| formula | functional | remark | ΔE of dissociation at 0 K [eV] |
|---|---|---|---|
| gas-phase dissociation ZrCpMe2⁺ → ZrMe2⁺ + Cp | ωB97M-V//ωB97X-D3(BJ) | not checked against measurements | 4.81 |